According to HSE06 (partly with r²SCAN force constants) + T-matrix and Boltzmann transport, substitutional Cu on the Si site in 3C-silicon carbide (q = -1, S = 2/2, without phonon–carrier scattering, n_def = 1×10²⁰ cm⁻³) (remark: the same calculation in r2SCAN missed its lab check on dopants that give free carriers; leaves out scattering by the defect's spin or reorientation; may not be converged in the phonon mesh; rough, as its electronic state depends on the k-points) has a LTC at 300 K with the defect modelled solely by its mass difference ΔM of 305 W m-1 K-1.